Calculated properties

- SnSb₄As₃ (Pm): r2SCAN computed band gap 0.00 eV
- GeNbCl₅F₃ (P1̄): DD-r²SCANH with spin-orbit coupling computed band gap 4.91 eV
- Dy₂Ni₃B₆ (Cmmm): r2SCAN (remark: 4f levels left out) computed band gap 0.00 eV
- ZrSn₂O₆ (Pbcn): HSE06 computed band gap 4.33 eV